YTiSi (P4/nmm) was studied in HSE06, where its density of states within about 0.2 eV of the Fermi energy equals 0.762 states/eV per atom.
Within r2SCAN, fergusonite lutetium niobate (C2/c, #15) ((001) biaxial strain, ε = +1%) is found to have an E_strain of 1.370 meV/atom and a direction-averaged in-plane stress σ_ip (positive for tension) of 1.830 GPa.
Zn6Pd3Ta2Zr (Imm2, #44) was studied in PET-MAD-S 1.6 (machine-learned potential), where its volume per atom equals 15.3 A^3/atom.
Within PBEsol, AuBiOSe (Cmme, #67) (remark: without LO-TO splitting) is found to have a highest phonon wavenumber at q = 0 (without LO–TO splitting) of 392 cm⁻¹.
Within HSE06, ScZrS (P4/nmm) is found to have a calculated bandgap energy of 0.00 eV.
Within HISS, ZnCuNiTa (F-43m, #216) is found to have a calculated bandgap energy of 0.00 eV.
Within PBEsol, Al2NP (R3m, #160) ((0001) biaxial strain, ε = -3%) is found to have a calculated bandgap energy of 0.00 eV.
ZnAg2Sc3 (P4/mmm, #123) (using the Sc3Cu2Zn cell parameters) was studied in PBEsol (remark: without LO-TO splitting), where its highest phonon wavenumber at q = 0 (without LO–TO splitting) equals 247 cm⁻¹.
AlPt4Ti (Cmmm, #65) ((001) biaxial strain, ε = +2%) was studied in PET-MAD-S 1.6 (machine-learned potential) (remark: without LO-TO splitting), where its highest phonon wavenumber at q = 0 (without LO–TO splitting) equals 361 cm⁻¹.
InSc2N3 (Immm, #71) ((010) biaxial strain, ε = -0.8%) was studied in r2SCAN (remark: without LO-TO splitting), where its highest phonon wavenumber at q = 0 (without LO–TO splitting) equals 577 cm⁻¹.
AlTaZrC (P-3m1, #164) was studied in revTPSS, where its formation energy equals -0.66 eV per atom.
BiGaF6 (R-3) (-0.5% biaxial strain in the (11-20) plane) was studied in PBEsol, where its calculated minimum direct band gap equals 4.975 eV.